{"formula": "NbS2 (niobium sulfide)", "case": "atomically thin sheet", "xc": "PBE", "density of states N(E) averaged over approximately EF ± 0.2 eV [states/eV per atom]": 0.890, "mean 2D Young's modulus [N/m]": 89.14}
{"formula": "rhombohedral HfNbCN", "sg": "R3m", "case": "-3% uniaxial strain along [1-100]", "xc": "LDA", "density of states N(E) averaged over approximately EF ± 0.2 eV [states/eV per atom]": 0.309, "average Fermi velocity [10⁵ m/s]": 6.941, "strain-induced change in total energy [meV atom⁻¹]": 15.01, "uniaxial stress (tension positive) [GPa]": -14.28}
{"formula": "tetragonal MgPb intermetallic", "sg": "P4/mmm", "case": "+1.2% biaxial strain in the (001) plane", "xc": "LDA", "density of states N(E) averaged over approximately EF ± 0.2 eV [states/eV per atom]": 0.424, "average Fermi velocity [10⁵ m/s]": 12.76, "average in-plane stress (tensile positive) [GPa]": 1.009}
{"formula": "LaZnSbSe", "sg": "P4/nmm", "xc": "r2SCAN", "remark": "doubtful", "density of states N(E) averaged over approximately EF ± 0.2 eV [states/eV per atom]": 0.170}
{"formula": "W4MoN5", "sg": "Cm", "case": "+2% uniaxial strain along [100], other dimensions held", "xc": "PBE", "density of states N(E) averaged over approximately EF ± 0.2 eV [states/eV per atom]": 0.557, "strain-induced change in total energy [meV atom⁻¹]": 7.381, "uniaxial stress (tension positive) [GPa]": 11.42}
{"formula": "trigonal InBNSb", "sg": "P3m1", "xc": "LDA", "density of states N(E) averaged over approximately EF ± 0.2 eV [states/eV per atom]": 0.298}
{"formula": "tetragonal PtNi2 intermetallic", "sg": "I4/mmm", "xc": "PBEsol", "density of states N(E) averaged over approximately EF ± 0.2 eV [states/eV per atom]": 1.582, "average Fermi velocity [10⁵ m/s]": 2.852, "spin polarization P close to the Fermi level [%]": -66.15, "maximum site-projected spin moment [μ_B]": 0.679, "Drude plasma energy ħω_p averaged over directions [eV]": 6.815, "ωp (basal plane) [eV]": 6.991}
{"formula": "TiSe2 (titanium selenide)", "case": "atomically thin sheet, +2.4% biaxial strain in its plane", "xc": "PBE", "density of states N(E) averaged over approximately EF ± 0.2 eV [states/eV per atom]": 0.246, "strain-induced change in total energy [meV atom⁻¹]": 9.141, "mean in-plane 2D stress (positive = tensile) [N/m]": 1.741}